Simulation summary

Compound  Space group  Case  Theory  Remark  Surface energy [J/m²]
Ir2 Mg1 Nb2 Zn3(103)  I-42d  -  DFT-r2SCAN  perhaps lowered by a distortion  2.04
Ir1 Sn2(311)  Cmce  -  DFT-r2SCAN  -  1.01
LaNi2Rh3  P6/mmm  (11-20) surface, no spin  DFT-r2SCAN  -  2.04
SrAgSF  P4/nmm  (112) surface  r2SCAN+rVV10  -  0.83
TiCoSn  F-43m  (110) surface  DFT-r2SCAN  -  1.67
Ag3 Gd1 Ir3 Na1 O32 S8(111)  C2  -  DFT-r2SCAN  -  0.61
In7 Pd16 Zr6(110)  Fm-3m  -  DFT-r2SCAN  -  1.24
NiPd3Pt2  P4/mmm  (001) surface  DFT-r2SCAN  -  1.74
B4 V3(110)  Immm  -  DFT-r2SCAN  -  3.23
MnCu3P2  R-3m  (11-20) surface  DFT-r2SCAN  perhaps lowered by a distortion  0.68
Zr2Zn3  I4/mmm  (110) surface  DFT-r2SCAN  -  1.49
chalcopyrite LiAlTe2(211)  -  -  r2SCAN+rVV10  -  0.58